How well do first-principles methods describe Pb3P2S8 (P213)?

### Direct gap
| source | value | notes |
|---|---|---|
| HSE06 | 3.03 eV | calculated |
| r2SCAN+rVV10 | 2.49 eV | calculated |
| lab | 2.6 eV | smallest direct gap, cubic |

### Density
| source | value | notes |
|---|---|---|
| r2SCAN+rVV10 | 4.78 g/cm³ | calculated |
| lab | 4.794 g/cm³ | cubic |

### Band gap
| source | value | notes |
|---|---|---|
| r2SCAN+rVV10 | 2.47 eV | calculated |
| HSE06 | 3.00 eV | calculated |
| lab | 2.4 eV | cubic, indirect |